First-principles data

At the r2SCAN+rVV10 level, the etch step HF(g) → F (on 1 Ru) + H (on 1 O) (HF splitting its H-F bond, starting over Ru and O) on Ru(0001), with a quarter layer of O in hcp hollows (2×2) (lateral cell area of 1.01 nm²) shows a Bader charge of the reacting Ru atom at the transition state of 0.21 e, a Bader charge of the reacting O atom at the transition state of -1.09 e, a Bader charge of the reacting F atom at the transition state of -0.70 e and a Bader charge of the reacting H atom at the transition state of 0.67 e.